First-principles data

1. Ba$_3$InTi$_2$O$_9$ (space group P$\bar{3}$m1, #164): DFT-HSE06 calculated bandgap E$_g$ for a single spin orientation 4.70 eV